First-principles data

Task: estimate the PBEsol on HSE06 geometries result for a substitutional Pb impurity at the Zr site (PbZr) in monoclinic ZrO₂ (P2₁/c) (charge +1, spin 1/2, about C1 symmetry, nucleus: Zr with 7 O at 2.08 to 2.23 Å, 2.08 Å from the atom with the most spin) (remark: the isotropic part lacks core polarization).
Answer: axial ⁹¹Zr hyperfine coupling b (A∥ = a + 2b) -0.40 MHz

Q: What does DD-PBE0 on HSE06 geometries give for the H–Y complex (Hᵢ–Y_Hf) in HfZrO₄ (Pc) (polar orthorhombic phase, Hf and Zr in alternate (001) planes, charge -1, spin 1/2, about C1 symmetry, nucleus: Zr with 7 O at 2.10 to 2.30 Å and 1 H at 2.57 Å, with the most spin) (remark: hardly checked against measurements for such a metal; this charge is never the stable one; the orbital term is left out, and may be large; the isotropic part lacks core polarization)?
A: The axial ⁹¹Zr hyperfine coupling b (A∥ = a + 2b) is -17.0 MHz.